Computed values

NiAs-type IrSb / r²SCAN / electron phonon coupling lambda: 0.89 / three lowest branches share of lambda: 66 % / superconducting temperature: 4.2 K / superconducting temperature anisotropic: 4.6 K / superconducting temperature by McMillan's formula: 4.4 K / superconducting temperature by Allen and Dynes formula: 4.6 K
Th₂Tl (No. 140) / r²SCAN / electron phonon coupling lambda: 0.44 / three lowest branches share of lambda: 36 % / superconducting temperature: 0.25 K / superconducting temperature anisotropic: 0.27 K / superconducting temperature by McMillan's formula: 0.28 K / superconducting temperature by Allen and Dynes formula: 0.28 K